DFT results

compound	system	functional	remark	energetically favored charge state with the Fermi level at the top of the valence band of amorphous La<sub>2</sub>O<sub>3</sub> [e]	most stable charge state when E<sub>F</sub> lies at the CBM of a-La<sub>2</sub>O<sub>3</sub> [e]
an O vacancy with added F near the interface of amorphous La2O3 on amorphous SiO2	6.1 Å into the amorphous La2O3 from interface 1	HISS	one site in one model; shallow levels aren't counted; includes a wider rearrangement of the stack	3	1